| crystal | symmetry | system | theory | remark | result |
|---|---|---|---|---|---|
| LiNi$_4$Cu$_7$ | P4mm, no. 99 | - | r²SCAN | - | energy of formation 0.02 eV per atom |
| CdGa$_2$Se$_2$S$_2$ | C2, no. 5 | (100) facet | r²SCAN | - | ionization potential 6.25 eV |
| gahnite (ZnAl$_2$O$_4$) | - | (100) facet | HSE06, as a correction to r²SCAN+rVV10 | - | ionisation energy by HSE06 7.31 eV; electron affinity by HSE06 at the most stable face 1.26 eV |
| CsPO$_3$ | P2$_1$/c, no. 14 | (001) facet | r²SCAN+rVV10 | about 0.5 eV less on a face of like energy | semilocal electron affinity 0.13 eV; semilocal ionisation energy 6.28 eV |
| C14 Laves phase Mg$_2$Cu$_3$Si | - | - | r²SCAN | - | shear modulus 73 GPa; Young's modulus 180 GPa |
| Y$_3$MgN | Pm-3m, no. 221 | (210) facet | r²SCAN | - | surface energy 1.30 J/m² |
| Gd$_4$Ni$_3$Bi$_8$ | P-4m2, no. 115 | - | r²SCAN | with spin-orbit coupling | energy above competing phases 55 meV/atom |
| Nb$_3$Rh | Pm-3n, no. 223 | - | r²SCAN | - | elongation of the equilibrium shape 1; flatness of the equilibrium shape 1; mean surface energy of the equilibrium shape 2.661 J/m²; formation energy of a 5 nm particle 0.030 eV per atom; sphericity of the equilibrium shape 0.98 |
| Y$_3$GeSe$_2$ | Immm, no. 71 | - | r²SCAN+rVV10 | - | net moment 0.00 μB per atom |
| Rh2In3 | P-3m1 | - | r²SCAN | - | density 9.54 g/cm³; energy above competing phases 19 meV/atom; cohesive energy 4.08 eV/atom; states at Fermi level 0.64 per eV per atom |
| K$_2$PbCl$_4$ | Pbam, no. 55 | - | r²SCAN+rVV10 | - | bulk modulus 21 GPa |
| TiVC2 | R-3m | - | DFT-LDA | - | bulk modulus 315 GPa |
| BaAu$_4$Sn$_{12}$ | Im-3, no. 204 | (100) facet | r²SCAN | - | work function 4.32 eV |
| HfTi$_3$N | C2/m, no. 12 | (001) facet | r²SCAN | - | work function 3.94 eV |
| CsAgSe$_4$ | P2$_1$2$_1$2$_1$, no. 19 | - | r²SCAN+rVV10 | - | energy of formation -0.48 eV per atom |
| Sc$_5$As$_4$Te | P6$_3$/mmc, no. 194 | - | r²SCAN+rVV10 | - | energy of formation -1.60 eV per atom |
| V$_5$C$_2$ | P-1, no. 2 | non-spin-polarized | r²SCAN | - | volume 11.3 Å³ per atom |
| Cu$_2$BeSiTe$_4$ | I-4, no. 82 | - | HSE | - | theoretical band gap 1.34 eV |
| Ti4GeSi7 | I212121 | interstitial B | r²SCAN | - | volume that one added B atom takes up 4.1 Å³; change of the cell's net moment with one B atom added 0.00 μB |
| ordered TiGe$_{0.5}$Si$_{1.5}$ | C222$_1$, no. 20 | He$_\text{i}$ | r²SCAN | - | binding energy of one added He atom -3.67 eV; volume that one added He atom takes up 10.0 Å³; change of the cell's net moment with one He atom added 0.00 μB |
| Pd3CuGa | Cmmm | - | r²SCAN | - | bulk modulus 173 GPa |
| HfCoGa | P-62m, no. 189 | (20-21) facet | r²SCAN | - | surface energy 2.13 J/m² |
| chalcopyrite GaAs$_{0.5}$P$_{0.5}$ | I-42d, no. 122 | (001) facet | r²SCAN+rVV10 | - | surface energy 1.25 J/m² |
| Zn2TiO4 | P4322 | interstitial Mg | the study of a defect (r²SCAN, against HSE06's band edges, with one trapped carrier's self-interaction removed) | - | defect's formation energy in mid-gap, under the growth that favours it 0.41 eV; interstitial's formation energy in mid-gap, from its element -2.53 eV |